ErTlSeTe in R3m | DFT (PBE) (remark: doubtful) | D(E) averaged from about 0.2 eV below to about 0.2 eV above E_F 1.475 states/eV per atom | spin polarization near E_F -82.71 %
CoFe₂Mn₂ in C2/m, #12, (100) surface, t_film = 11.5 Å | r2SCAN meta-GGA | D(E) averaged from about 0.2 eV below to about 0.2 eV above E_F 0.818 states/eV per atom | spin polarization near E_F 12.79 % | highest spin moment of any atom 3.665 μB
rock-salt ScSb, (001) surface, t_film = 8.8 Å | DFT (PBEsol) | D(E) averaged from about 0.2 eV below to about 0.2 eV above E_F 0.179 states/eV per atom
NiSi, (001) film, about 8 Å thick, with Ge for the outermost Si | DFT (PBE) | D(E) averaged from about 0.2 eV below to about 0.2 eV above E_F 0.379 states/eV per atom
rock-salt NiO, (110) surface, t_film = 5.8 Å | DFT (PBEsol) (remark: not the ground state) | D(E) averaged from about 0.2 eV below to about 0.2 eV above E_F 0.792 states/eV per atom
Co₂Fe₂Mn in C2/m, #12, (001) surface, t_film = 4.4 Å | DFT (PBEsol) | D(E) averaged from about 0.2 eV below to about 0.2 eV above E_F 1.204 states/eV per atom | spin polarization near E_F -4.01 % | highest spin moment of any atom 2.676 μB
RuO2 in P42/mnm, (001) surface, 6.2 Å film | r2SCAN meta-GGA | D(E) averaged from about 0.2 eV below to about 0.2 eV above E_F 0.574 states/eV per atom
Cu₃Pt in Pm-3m, #221 | DFT (PBE) | D(E) averaged from about 0.2 eV below to about 0.2 eV above E_F 0.427 states/eV per atom
D023 Al₃Hf, (100) surface, t_film = 8.0 Å | DFT (PBE) | D(E) averaged from about 0.2 eV below to about 0.2 eV above E_F 0.527 states/eV per atom
Sn₂Ni₃Cu, (001) slab, ~13 Å thick ({001} of the parent tetragonal lattice), outermost Sn replaced by In | DFT-LDA | D(E) averaged from about 0.2 eV below to about 0.2 eV above E_F 0.647 states/eV per atom
ZnRu₂Ge in P4/mmm, #123, (110) surface, t_film = 6.3 Å | vdW-DF-cx | D(E) averaged from about 0.2 eV below to about 0.2 eV above E_F 1.225 states/eV per atom
Ti, (11-20) slab, approximately 7 Å thick, with Ta on the outermost Ti sites | DFT (PBEsol) | D(E) averaged from about 0.2 eV below to about 0.2 eV above E_F 1.440 states/eV per atom
CuZrTa in I4mm, #107, (100) surface, t_film = 8.6 Å | DFT (PBEsol) | D(E) averaged from about 0.2 eV below to about 0.2 eV above E_F 1.009 states/eV per atom
Ta₃Zr₂ in R-3m, #166, (0001) surface, t_film = 14.6 Å | DFT (PBEsol) | D(E) averaged from about 0.2 eV below to about 0.2 eV above E_F 1.520 states/eV per atom
Ta5VC6 in C2/m, (100) surface, 6.6 Å film | DFT (PBEsol) | D(E) averaged from about 0.2 eV below to about 0.2 eV above E_F 0.425 states/eV per atom
AgAl3, (100) film, about 10 Å thick ({111} on the underlying cubic axes), with In for the outermost Al | DFT (PBE) (remark: doubtful) | D(E) averaged from about 0.2 eV below to about 0.2 eV above E_F 0.414 states/eV per atom
rutile MoO₂, (100) surface, t_film = 11.7 Å | DFT-LDA | D(E) averaged from about 0.2 eV below to about 0.2 eV above E_F 0.955 states/eV per atom | spin polarization near E_F 14.39 % | highest spin moment of any atom 1.177 μB
Au, (001) film, about 12 Å thick, with Ta for the outermost Au | LDA (VWN) | D(E) averaged from about 0.2 eV below to about 0.2 eV above E_F 1.237 states/eV per atom
Nb3CN2 in Immm, (010) surface, 4.4 Å film | DFT (PBEsol) | D(E) averaged from about 0.2 eV below to about 0.2 eV above E_F 0.572 states/eV per atom
BaPtSi, (001) film, about 10 Å thick (on the ordered crystal's own axes), with Ag for the outermost Pt | DFT-LDA | D(E) averaged from about 0.2 eV below to about 0.2 eV above E_F 0.461 states/eV per atom
PtTe₂ in P-3m1, #164, (11-20) surface, t_film = 6.1 Å | DFT (PBE) | D(E) averaged from about 0.2 eV below to about 0.2 eV above E_F 0.442 states/eV per atom
TaSe₂ in P6₃/mmc, #194, two-dimensional crystal, thickness 1 layer | optB88-vdW | D(E) averaged from about 0.2 eV below to about 0.2 eV above E_F 0.833 states/eV per atom
rock-salt CrTe, (001) surface, t_film = 14.3 Å | BLYP | D(E) averaged from about 0.2 eV below to about 0.2 eV above E_F 0.524 states/eV per atom | spin polarization near E_F 96.12 % | highest spin moment of any atom 3.794 μB
CuZr2 in I4/mmm, (001) surface, 11.0 Å film | DFT-LDA | D(E) averaged from about 0.2 eV below to about 0.2 eV above E_F 1.640 states/eV per atom
HfTiN2 in P-3m1 | DFT-LDA | D(E) averaged from about 0.2 eV below to about 0.2 eV above E_F 0.416 states/eV per atom | mean Fermi speed 4.249 10⁵ m/s
NiCo₂Si₆ in P-3m1, #164, (10-10) surface, t_film = 13.2 Å | r2SCAN meta-GGA | D(E) averaged from about 0.2 eV below to about 0.2 eV above E_F 0.351 states/eV per atom
CuAl2-type Ta2Ni in I4/mcm | DFT (PBE) | D(E) averaged from about 0.2 eV below to about 0.2 eV above E_F 0.992 states/eV per atom
TiWCP in R3m, (11-20) surface, 4.7 Å film | DFT (PBEsol) | D(E) averaged from about 0.2 eV below to about 0.2 eV above E_F 0.555 states/eV per atom
WSi2, (001) film, about 8 Å thick, with Ge for the outermost Si | DFT-LDA | D(E) averaged from about 0.2 eV below to about 0.2 eV above E_F 0.574 states/eV per atom
CuAuTi₂ in P4mm, #99, (110) surface, t_film = 9.0 Å | WC | D(E) averaged from about 0.2 eV below to about 0.2 eV above E_F 0.846 states/eV per atom
MoSi2-type AlAu₂, (001) surface, t_film = 4.4 Å | PW91 | D(E) averaged from about 0.2 eV below to about 0.2 eV above E_F 0.363 states/eV per atom
IrCs₂Cl₆ in Fm-3m, #225, (111) surface, t_film = 11.7 Å | DFT (PBEsol) | D(E) averaged from about 0.2 eV below to about 0.2 eV above E_F 0.768 states/eV per atom | spin polarization near E_F -85.75 % | highest spin moment of any atom 0.600 μB